At the DFT-HSE06 level, hexagonal TaNiCu [P-6m2, No. 187] shows a bulk modulus B0 of 202 GPa.

At the DFT-PBEsol level, cubic CaPb3F8 [Pm-3m, No. 221] shows a bulk modulus B0 of 79 GPa.

According to DFT-HSE06, tetragonal YScGe [P4/nmm, No. 129] has a bulk modulus B0 of 78 GPa.

At the SevenNet-l3i5 (machine-learned potential) level, ZrTiTa10 [C2/m] shows a bulk modulus B0 of 173 GPa.

At the DFT-PBEsol level, MgAs2 [Pna21] shows a bulk modulus B0 of 45 GPa.

At the PET-MAD-S 1.6 (machine-learned potential) level, tetragonal W2Ta2Si7Ge [I4mm, No. 107] shows a bulk modulus B0 of 176 GPa.

According to DFT-r2SCAN, tetragonal In5P4As [I-4m2, No. 119] has a bulk modulus B0 of 66 GPa.

At the MACE-MPA-0 (machine-learned potential) level, TaIrTiAl [F-43m] (remark: not the ground state) shows a bulk modulus B0 of 220 GPa.

At the DFT-HSE06 level, orthorhombic CoBiS [Pmn21, No. 31] shows a bulk modulus B0 of 105 GPa.

According to MACE-MPA-0 (machine-learned potential), BaSrHf3S8 [Cm] has a bulk modulus B0 of 51 GPa.

At the DFT-PBEsol level, tetragonal Au3Hg2In3Te8 [P-4, No. 81] shows a bulk modulus B0 of 48 GPa.

According to GFN1-xTB (tight binding), cubic Al8P7As [F-43m, No. 216] has a bulk modulus B0 of 69 GPa.